RbAg15Ga16Se24S8 [P1] was studied in HSE06, where its average volume per atom equals 24.6 Å3/atom.
Within r²SCAN, NbPdTi2 [P4/mmm] is found to have a formation enthalpy of -0.32 eV per atom.
Within PBEsol, AlP15Tb16 [Im-3m] is found to have a crystal density of 7.04 g/cm3, an energy above the convex hull of competing phases of 47 meV atom⁻¹ and a N(EF) of 0.44 per eV per atom.
The (21-31) surface of Pd15P2 [R-3] was studied in r²SCAN+rVV10, where its surface energy per unit area equals 1.87 J/m².
Within r²SCAN, LiSnTe2 [R-3m] is found to have an average volume per atom of 27.8 Å3/atom.
A neutral Te vacancy in stannite Cu2ZnSiTe4 [I-42m] (Te-rich) was studied in r²SCAN+rVV10, where its ΔEf equals 2.69 eV.
Within r²SCAN, CuIrLa [Imma] is found to have a compression modulus of 130 GPa.
CuHf15O32 [P1] was studied in r²SCAN, where its formation enthalpy equals -3.53 eV per atom.